Computed values

| formula | symmetry | functional | result |
|---|---|---|---|
| Mg2VWO6 | P1 | r2SCAN+U | density 5.99 g cm⁻³; energy relative to competing phases 63 meV/atom |
| HfTiMn2Al2 | Imm2 | r²SCAN | density 6.75 g cm⁻³; atomisation energy per atom 4.47 eV per atom; total density of states (TDOS) at E_F 0.635 per eV per atom |